Computed values

HSE06 run on Si on Hf's site near the interface of orthorhombic Hf0.5Zr0.5O2(100) on amorphous SiO2, 4.5 Å into the orthorhombic Hf0.5Zr0.5O2 from interface 1, at a site bonded to 7 O (remark: one site in one model; shallow levels aren't counted) finished: stable charge q for EF at the VBM of orthorhombic Hf0.5Zr0.5O2 = 0.00 e, equilibrium defect charge state for EF at the orthorhombic Hf0.5Zr0.5O2 CBM = -2 e